Computed values

Formula & Space group & Case & Method & Volume [Å³ per atom] \\
\hline
monoclinic Pd$_3$CoPtNi$_5$ & Pm, no. 6 & +1.5% equibiaxial strain in (001) & SevenNet-l3i5 (machine-learned potential) & 13.0 \\